First-principles data

At the PBEsol+D3(BJ) level, a (112̄0) slab of Al₄P₂AsSb (space group P3m1) (d_slab = 4.0 Å) shows a valence band maximum below the vacuum level of 5.64 eV.
At the r2SCAN+D3(BJ) level, a (100) slab of CuIn₂AsS₂ (space group I4̄m2) (d_slab = 6.1 Å) (remark: doubtful) shows an electron work function of 4.54 eV.
According to SevenNet-l3i5 (machine-learned potential), MgCd₃Ga₅ (space group Fmm2) (remark: doubtful: it relaxed to a cell whose proportions differ from the given one's by over 8%) has an ω_max(Γ) of the simulation cell of 173.8 cm^-1 and a formation energy referenced to the I4/mmm phases of MgCd₈ and MgGa₈ of 22.98 meV/atom.
According to r2SCAN meta-GGA, a (001) slab of TaRh₂ (space group I4₁/amd) (d_slab = 6.0 Å) has an electron work function of 4.79 eV.
According to SOGGA, Liᵢ⁰ in Cd₂HfSnO₆ (space group R3) (30-atom supercell, referenced to the pure elements) (remark: doubtful: it includes the strain energy of another functional's geometry) has a formation enthalpy of 0.32 eV.
At the BEEF-vdW level, a (100) slab of Lu₂Cu₂In (space group P4/mbm) (d_slab = 10.9 Å) (remark: doubtful: it includes the strain energy of another functional's geometry) shows a γ_surf of 1.30 J/m2.
At the SCAN level, a neutral Al vacancy (site 3 of 4) in InGa2Al5N8 (space group Pmm2) (32-atom cell) shows a net spin magnetisation per cell of 2.952 Bohr magnetons and a max. atomic spin moment m_s of 0.334 Bohr magnetons.
According to BEEF-vdW, Pb_Tl in Pd₂TlSe₃ (space group P3̄m1) (substituted fraction x = 1/6) has a substitution energy E_sub of 0.32 eV.
At the r2SCAN+SOC level, a (110) slab of IrPdCuGa (space group F4̄3m) (d_slab = 6.3 Å) (remark: doubtful: it includes the strain energy of another functional's geometry) shows a γ_surf of 1.76 J/m2.
According to HSE06 hybrid DFT, Rh_In⁰ in Ir₃RhIn₄ (space group I4/mmm) (periodic cell with 32 atoms) has an electronic density of states near the Fermi level (within about 0.4 eV) of 0.371 states/eV per atom.
At the GGA-PBEsol level, L11-ordered AuCu shows an electronic density of states near the Fermi level (within about 0.4 eV) of 0.311 states/eV per atom.
According to r2SCAN meta-GGA, a (110) slab of Se (space group Cmcm) (d_slab = 8.7 Å) (remark: doubtful) has an electron work function of 4.88 eV. Experiment gives Se (gray, P3121) a work function of 5.9 eV (listed as electronic, not thermal, work function).